DFT results

1. ordered Ba0.75Sr0.25Au in Im-3m: r²SCAN reflectivity at 450 nm 18 %, reflectivity at 550 nm 39 %, reflectivity at 633 nm 49 %, reflectivity at 650 nm 49 %
2. SrLa2Ga4 in Immm: r²SCAN reflectivity at 450 nm 46 %, reflectivity at 550 nm 53 %, reflectivity at 633 nm 51 %, reflectivity at 650 nm 51 %
3. Sr2Pt2In in C2/c: r²SCAN reflectivity at 450 nm 49 %, reflectivity at 550 nm 53 %, reflectivity at 633 nm 55 %, reflectivity at 650 nm 55 %
4. TbRh3C in Pm-3m: r²SCAN reflectivity at 450 nm 52 %, reflectivity at 550 nm 55 %, reflectivity at 633 nm 50 %, reflectivity at 650 nm 49 %
5. Mg3PtIn3 in P63/mmc: r²SCAN reflectivity at 450 nm 76 %, reflectivity at 550 nm 72 %, reflectivity at 633 nm 71 %, reflectivity at 650 nm 71 %
6. La2FeZnN in P4/mmm: r²SCAN reflectivity at 450 nm 54 %, reflectivity at 550 nm 51 %, reflectivity at 633 nm 54 %, reflectivity at 650 nm 57 %
7. Ag3Au3Ga2 in Cmcm: r²SCAN reflectivity at 450 nm 64 %, reflectivity at 550 nm 78 %, reflectivity at 633 nm 81 %, reflectivity at 650 nm 82 %
8. ScHfZr2O in P4/mmm: r²SCAN reflectivity at 450 nm 60 %, reflectivity at 550 nm 58 %, reflectivity at 633 nm 58 %, reflectivity at 650 nm 58 %